With OFR2, we obtain for LiGa6Al [P4/mmm] (at 10 GPa) a density of states within about 0.2 eV of the Fermi energy of 0.315 states/eV per atom. Calculations on PtAu intermetallic [R-3m] with PBEsol yield a density of states within about 0.2 eV of the Fermi energy of 0.602 states/eV per atom and a mean magnitude of the group velocity on the Fermi surface of 6.408 10⁵ m/s. With PBEsol, we obtain for TiRh7 [Fm-3m] (+2% biaxial strain in the (110) plane) (remark: doubtful: the k-mesh, or the interpolation on it, may be too coarse) a density of states within about 0.2 eV of the Fermi energy of 0.920 states/eV per atom. Calculations on barium lead gold arsenide (BaPbAu$_2$As$_2$) [P-3m1] (on the lattice of BaCaAu2As2) with PBEsol yield a density of states within about 0.2 eV of the Fermi energy of 0.129 states/eV per atom. With WC, we obtain for gold indium antimonide (Au$_2$In$_2$Sb) [P3m1] (at 3 GPa) a density of states within about 0.2 eV of the Fermi energy of 0.392 states/eV per atom. Calculations on Ir2Cu3Al3 [P3m1] (+0.5% biaxial strain in the (0001) plane) with revTPSS yield a density of states within about 0.2 eV of the Fermi energy of 0.329 states/eV per atom. With PBEsol, we obtain for Co$_3$PtCu$_3$ intermetallic [R3m] a density of states within about 0.2 eV of the Fermi energy of 1.000 states/eV per atom, an electron spin polarization in an energy window around E$_F$ of -67.40 % and a largest local spin magnetic moment μ$_{spin}$ of 1.689 μ_B. With BEEF-vdW, we obtain for tantalum silicide (Ta$_2$Si$_3$) [C2/m] (on the lattice of Ta2Al3) a density of states within about 0.2 eV of the Fermi energy of 0.347 states/eV per atom. Calculations on RuRhCo$_6$ intermetallic [Pmm2] with PBEsol yield a density of states within about 0.2 eV of the Fermi energy of 1.133 states/eV per atom, an electron spin polarization in an energy window around E$_F$ of -10.36 % and a largest local spin magnetic moment μ$_{spin}$ of 1.636 μ_B. Calculations on Au$_4$Cu$_3$ intermetallic [I4/mmm] with HISS (remark: doubtful: it relaxed to a cell whose proportions differ from the given one's by over 8%) yield a density of states within about 0.2 eV of the Fermi energy of 0.210 states/eV per atom. Calculations on SrRuSn3 [I4mm] (on the lattice of SrNiSn3) with SCAN+rVV10 yield a density of states within about 0.2 eV of the Fermi energy of 0.664 states/eV per atom. With rev-vdW-DF2, we obtain for strontium iron selenide (SrFe$_2$Se$_6$) [P-31m] a density of states within about 0.2 eV of the Fermi energy of 0.789 states/eV per atom, an electron spin polarization in an energy window around E$_F$ of 7.29 % and a largest local spin magnetic moment μ$_{spin}$ of 0.759 μ_B.